With r2SCAN+rVV10, we obtain for the reaction O-H* + (O)2Zr(NEtMe)2* → (O)3Zr(NEtMe)* + HNEtMe (later ligand exchange; following O-H* + Zr(NEtMe)4 → O-Zr(NEtMe)3* + HNEtMe and then O-H* + O-Zr(NEtMe)3* → (O)2Zr(NEtMe)2* + HNEtMe; the grafted Zr is bonded to two O and one OH of the surface) on hydroxylated α-Al2O3(0001) surface bearing 15.3 bridging OH per nm² (periodic cell with a 1.37 nm² cross section) a vacuum-aligned highest occupied eigenvalue of the initial slab of -4.35 eV, a lowest unoccupied energy level of the starting slab with respect to vacuum of -0.80 eV and a transition-state shift in the cell's outward dipole with respect to the surface before the reaction step of 0.13 e Å.
With DFT (PBEsol), we obtain for the H_i–Be_B center in h-BN (experimental lattice parameters, charge state 0, Cs symmetry) a d(H–N) at the defect of 1.044 Å and a H···N distance from the defect H atom to the nearest acceptor it points toward of 2.331 Å.
With rev-vdW-DF2, we obtain for the band of the O-H stretch of OH bonded to Hf (the highest in wavenumber of 3 such; one mode per cell) at the reacting site after the step O-Hf(NEtMe)(OH)2* + H2O → O-Hf(OH)3* + HNEtMe (earlier: Hf(NEtMe)4 binds at O-H and loses NEtMe as HNEtMe, then H2O replaces the grafted group's NEtMe with OH, releasing HNEtMe (twice)) on Q³ α-cristobalite SiO2(101) surface (4.9 SiOH nm⁻²) (lateral cell size 1.6 nm²) (remark: the product may have lower forms) an average bond length for the stretching mode of 0.964 Å.
With PBEsol on r2SCAN geometries, we obtain for the recoil ejection of HfBr from the surface of reconstructed bare monoclinic HfO2(001) with 0.9 nm⁻² of O sites then each taken by 2 Br (HfBr incl. shared ligands, outward surface-normal kick, 5 Hf-O, 2 Br-Hf surface bonds, Hf 1.92 Å below the top atom, 1.06 nm² cell, 0 K) (remark: not checked against measurements) a rigid separation energy of neutral HfBr from the surface (no atoms relaxed) of 21.61 eV.
With hybrid DFT (HSE06), we obtain for Cl on C's site next to Si on C's site in 4H-SiC in P63mc (4H polytype, charge +2, spin 1/2, on the hexagonal site of C and the quasi-cubic site of C, about Cs symmetry, nucleus: Si with 4 C at 1.88 to 1.92 Å and 1 Si at 2.62 Å, 2.62 Å from the atom with the most spin) (remark: the isotropic part lacks core polarization) an isotropic hyperfine interaction with the ²⁹Si nucleus of -0.22 MHz and a ²⁹Si anisotropic hyperfine parameter b (with A∥ = a + 2b) of -1.46 MHz.
With DFT (r2SCAN), we obtain for an O atom (bonded to 2 Ga and 1 Zn; 3.79 Å from the defect) at interstitial H (charge -1; as a hydroxyl; nearest metals Ga at 2.3 Å, Ga at 2.4 Å, Ga at 2.6 Å, Zn at 2.7 Å and Ga at 3.1 Å) in a-GaZnO (Ga:Zn = 5:1) (remark: such values missed their lab check; a learned potential made the glass; metals trap two of the electrons) a ¹⁷O quadrupole coupling constant (C_Q) of 3.56 MHz and an asymmetry ηQ of the quadrupole coupling tensor of 0.45.
Calculations on SiCl adsorbed on Si-terminated tetragonal WSi2(112) precovered with 14.5 Si per nm² (1.24 nm² cell) with rev-vdW-DF2 (remark: the surface itself rearranges; the layer rearranges into a lower form than its reference; the search may have missed a lower arrangement of the layer) yield a sum of net atomic Bader charges over the adsorbate of -0.08 e, a change in surface work function after adsorption of 0.19 eV and a top harmonic vibrational frequency of the adsorbed species of 500 cm-1.
Calculations on an O atom (bonded to 4 In; 3.13 Å from the defect) at an O vacancy (charge +2; the missing O was bonded to 1 In and 2 Ga; nearest metals Ga at 1.7 Å, Ga at 2.2 Å, In at 2.3 Å, Zn at 3.1 Å and In at 3.3 Å) in amorphous In-Ga-Zn oxide (In:Ga:Zn = 2:1:1) with HSE06 on r2SCAN geometries (remark: such values missed their lab check; a learned potential made the glass; includes a lasting rearrangement of the glass) yield a ¹⁷O quadrupole coupling constant (C_Q) of -2.63 MHz.